Computed values

With MACE-MPA-0 (machine-learned potential), we obtain for Nb3PbO6 (P6322) an elastic constant C44 of 24.26 GPa, a Poisson's ratio (Hill average) of 0.319, a longitudinal speed of sound in a polycrystal of 5.536 km/s, a transverse speed of sound in a polycrystal of 2.853 km/s and an elastic Debye temperature of 389.3 K. Calculations on orthorhombic TiSi3C4 (Amm2) with MN15-L yield a calculated smallest direct gap of 2.022 eV. With MACE-MPA-0 (machine-learned potential), we obtain for Co9AgCu2 (P-1) (P-1 order with 67% unlike pairs) a shear modulus (Hill average) of 74.99 GPa, a Young's modulus (Hill average) of 196.3 GPa, a highest zone-centre vibration of the computed cell of 244.6 cm⁻¹, an energy relative to the C2/m order of 2.480 meV/atom, a Poisson's ratio (Hill average) of 0.309 and a longitudinal speed of sound in a polycrystal of 5.476 km/s. With DFT-PBEsol, we obtain for CsRbMgI4 (Cmmm) a mean electron mass of 0.43 electron masses. Calculations on tetragonal KAuH3 (I4/mmm) with DFT-PBEsol yield a static permittivity of 13.5. Calculations on K4Mg2SnSi (Amm2) with GW (G0W0 from r2SCAN) yield a calculated smallest direct gap of 0.973 eV. With DFT (LDA), we obtain for a sheet of As4S3Te3 (remark: doubtful) a hole mass (harmonic mean over directions) of 0.273 m_e. With rVV10, we obtain for triclinic C18H4I4N4S4 (P-1) (at a pressure of 4 GPa) a volume of 13.4 Å³ per atom.